Sr2CuO3 (No. 71), vanadium-on-Sr substitution, 1 in every 10 substituted by r2SCAN → ⟨d⟩ from the doped site to its 7 NNs 2.293 angstrom, change in average atomic volume 2.742 %
double perovskite Sr2AlTaO6 (Fm-3m) by HSE06 → calculated largest spacing between adjacent energy levels near the Fermi level 5.274 eV, calculated highest occupied to lowest unoccupied eigenvalue gap 5.274 eV